Computed values

## tetragonal WO3 [P4/ncc], -0.75% uniaxial strain along [001]
HSE06 hybrid DFT results
calculated VBM–CBM gap: 2.10 eV
lab value: unstrained WO3 (P21/c): band gap 2.8 eV (approximate)

## Ti3Cr3C4 [P3m1]
mBEEF results
calculated VBM–CBM gap: 0.00 eV

## Al₂B₃N₃Sb₂ [R3m]
rev-vdW-DF2 results
calculated VBM–CBM gap: 0.00 eV

## Ca₃Cu₂Hg₂P₄ [P-3m1]
GW (G0W0 from r²SCAN) results
remark: doubtful
calculated VBM–CBM gap: 0.57 eV

## MgCu2SnTe4 [Amm2]
DFT (PBEsol) results
calculated VBM–CBM gap: 0.00 eV

## Mg₂Y₆N [Fm-3m], -2.4% (001) biaxial strain, out-of-plane dimension fixed
HSE06 hybrid DFT results
calculated VBM–CBM gap: 0.00 eV

## Sb₂PTe₃ [Cm], uniaxial [001] strain of +1%
HSE06+D3(BJ) results
calculated VBM–CBM gap: 0.00 eV

## GaInPAs [Ima2]
HSE06 hybrid DFT results
calculated VBM–CBM gap: 1.09 eV

## α-W, uniaxial [110] strain of -1.5%
HSEsol results
calculated VBM–CBM gap: 0.00 eV
lab value: unstrained W (Im-3m): band gap 0 eV (a metal, no gap)

## C₁₈H₈Se₄ [P2₁/c]
TASK results
calculated VBM–CBM gap: 2.29 eV

## open-framework Si (Si24), uniaxial [001] strain of -0.8%
r²SCANh results
calculated VBM–CBM gap: 1.12 eV
lab value: unstrained Si (orthorhombic o-Si24 (CAS zeolite type), Cmcm): band gap 1.3 eV (quasidirect, approximate)

## Pt₆GaGe [I-42m], +1.6% (001) biaxial strain, out-of-plane dimension fixed
DFT (PBEsol) results
calculated VBM–CBM gap: 0.00 eV

## KInS [Cmcm]
HSE06 hybrid DFT results
calculated VBM–CBM gap: 0.78 eV

## inverse spinel MgFe₂O₄ [Imma]
PBEsol+DMFT results
calculated VBM–CBM gap: 3.96 eV

## W₃Mo₃Ni₂ [P4mm], under +1.5% shear between [001] and [110]
HSE06 hybrid DFT results
calculated VBM–CBM gap: 0.00 eV

## MgZn₇O₈ [Cm], biaxial ε_∥ = -0.8%, (100) plane
HSE06@PBE results
calculated VBM–CBM gap: 2.85 eV